Within HSE06 ΔSCF on r²SCAN+rVV10 geometries, a surface Zr atom (bonded to H and 6 O; 0.9 Å below the adsorbate-free surface's top heavy atom; one of 2 alike) beside intact adsorbed SiH4 on clean monoclinic ZrO2(-111) slab (adsorbate coverage of 0.75 per nm²) (remark: its lab check passed, but had no case like this; its calibration, in a metal, may not carry over; at best metastable, as a reacted form is lower; less sure for a transition metal in a compound) is found to have a Zr 3d5/2 core-level binding energy (CLBE, from the surface's pre-adsorption vacuum level, aligned to one measured peak) of 186.60 eV.